First-principles data

[r²SCAN] substitution of Si by Ta at the coincidence interface formed by the Si-terminated (111) surface of CoSi₂ and the N-terminated (0001) surface of WC-type TaN, areal solute density 1/0.86 nm⁻², commensurate 7:12 surface cells, θ = 10.9°, ε(TaN) = -2.2%, -2.2% (remark: not checked against measurements; an idealized interface, with no sites tried inside the TaN; a lower structure may exist; the clean interface may be only metastable; the conductor would break within itself first; the fracture surfaces are metastable): free surface segregation energy, bulk CoSi₂ substitutional site → CoSi₂ fracture surface (negative when surface-bound) = -0.38 eV